Formula & Space group & System & Method & Result \\
\hline
ordered BeSe₀.₈S₀.₂ & No. 119 & temperature: 300 & Boltzmann equation in PET-MAD, on a structure that the potential relaxed and DFT didn't & off-diagonal fraction κOD/κL at room temperature (phonon Boltzmann transport, MLFF) 0.26 %; MLIP-BTE ratio of four-phonon to total scattering for heat-conducting modes at room temperature 5.7 %; phonon mean-free-path at a normalised accumulated thermal conductivity of 0.5 at room temperature (Peierls–Boltzmann equation, ML interatomic potential) 157.6 nm; κph(300 K) along a from Boltzmann transport with a machine-learned force field 75.68 W/m-K; κL along b at room temperature (BTE, MLIP) 75.68 W/m-K; lattice thermal conductivity κL in the c direction at room temperature from the phonon BTE with a machine learning interatomic potential 46.33 W/m-K \\
CsCu₃S₃ & No. 223 & - & r2SCAN meta-GGA & density 5.03 g/cm³; energy relative to competing phases -18 meV/atom; cohesive energy (E_coh) 3.64 eV/atom; density of states at the Fermi energy 0.64 per eV per atom \\